Computed values

Formula; Space group; Case; Method; Remark; Result
FeCo2Ni2; -; (100) film, about 11 Å thick (on the ordered crystal's own axes); GGA-PBE; -; "average DOS within approximately ±0.2 eV of the Fermi level 1.163 states/eV per atom; DOS spin polarization near EF -72.94 %; maximum local spin moment 2.663 μB"
rutile SnO2; P42/mnm, tetragonal; (100) surface plane, 7.1 Å thick layer; DFT-LDA; doubtful: it includes the strain energy of another functional's geometry; surface energy γ 1.57 J/m2
ordered Cd0.5Mg0.5S; P3m1, trigonal; -; r²SCANh; -; "computed width of the largest electronic gap close to EF 3.191 eV; computed energy gap between occupied and unoccupied states 3.191 eV"
Ti2SiGe; C2/m; (010) surface, 7.3 Å film; r²SCAN; -; WF 4.16 eV